{"compound": "HfZrO4", "space_group": "Pc", "system": "Al on Hf's site next to N on O's site, polar orthorhombic phase, Hf and Zr in alternate (001) planes, charge +1, spin 1/2, on the O site with 2 Hf and 1 Zr at a mean 2.11 Å, about C1 symmetry, nucleus: Zr with 7 O at 2.04 to 2.30 Å, 3.08 Å from the atom with the most spin", "method": "HSE06 hybrid DFT", "remark": "the isotropic part is numerically unsure by about 3 MHz; the isotropic part lacks core polarization", "isotropic ⁹¹Zr HFCC [MHz]": -18.3}